According to r2SCAN+U, CuFe$_{2}$(AsO$_{4}$)$_{2}$(OH)$_{2}$ (space group P$\bar{1}$, no. 2) has a hydrogen electric field gradient (V$_{zz}$) of 3.80 ×10²¹ V/m², a η$_{Q}$(H) of 0.01, a magnitude of C$_{Q}$(H) of 0.263 MHz, a frequency of the uppermost H NQR line of 0.198 MHz, an arsenic electric field gradient (V$_{zz}$) of 2.99 ×10²¹ V/m² and a η$_{Q}$(As) of 0.74.